compound & symmetry & functional & magnetic moment [μB per atom] \\
\hline
Lu$_2$MnO$_2$Se$_2$ & P$\bar{4}$m2, tetragonal & r2SCAN & 0.0 \\
Gd$_2$NBr$_2$ & P$\bar{3}$m1, trigonal & r2SCAN+rVV10 & 2.9 \\
Sr$_2$MnS$_3$ & Pnma, orthorhombic & r2SCAN & 0.0 \\
V$_7$W & R$\bar{3}$m, rhombohedral & r2SCAN & 0.0 \\
Zr2MnPt3Si4 & P-4m2 & r2SCAN & 0.0 \\
Mg$_2$Co$_2$Si & P4/mbm, tetragonal & r2SCAN & 0.0 \\
Ba2BePuS5 & Cmc21 & r2SCAN+rVV10 & 0.4 \\
Tl$_2$Sc$_2$PaS$_6$ & C2/m, monoclinic & r2SCAN+rVV10 & 0.1 \\
NaOsH2Cl8 & C2/m & r2SCAN+rVV10 & 0.0 \\
TlAg$_3$MnSe$_4$ & P$\bar{4}$3m, cubic & r2SCAN+rVV10 & 0.3 \\
NTe$_2$O$_7$ & Pnma, orthorhombic & r2SCAN+rVV10 & 0.1 \\
Li$_3$NpHf$_2$S$_6$ & C2/m, monoclinic & r2SCAN & 0.0 \\